Computed values

[LDA] SnGe2SeTe2 (space group Cm), uniaxial strain ε = -1.5% along [010]: strain-induced change in total energy = 1.359 meV atom⁻¹, σ (uniaxial, tension positive) = -1.110 GPa
[PET-OMat-S (machine-learned potential)] FeB-type TiSi, [001]–[100] shear strain: +2.4%: strain-induced change in total energy = 2.675 meV atom⁻¹, shear stress τ = 2.378 GPa
[SevenNet-l3i5 (machine-learned potential)] LaNiAl (space group C2/m), [010]–[100] shear strain: +1.12%: strain-induced change in total energy = 0.287 meV atom⁻¹, shear stress τ = 0.390 GPa
[PBEsol] ordered Ba0.5Ca0.5TiO3 (space group Pmm2), (100) biaxial strain, ε = -2.4%: strain-induced change in total energy = 11.99 meV atom⁻¹, average in-plane stress (σ_xx + σ_yy)/2 (tensile > 0) = -7.291 GPa